Calculated properties

- Cd7BiSe8 (P-4m2), far pair: r2SCAN d_min(Bi–Bi) 6.229 Å
- Zr6V5BiC2 (Cm), dopants close together: r2SCAN d_min(Bi–Bi) 3.175 Å
- Pt14BiSi20 (P1), two solute atoms far from each other: r2SCAN d_min(Bi–Bi) 4.643 Å
- Hg13Bi2Se9Te6 (P1), two solute atoms far from each other: r2SCAN d_min(Bi–Bi) 6.746 Å